* KInAs in C2/m, No. 12: GGA-PBEsol average K-site bond length (3 nearest neighbors) 3.285 Å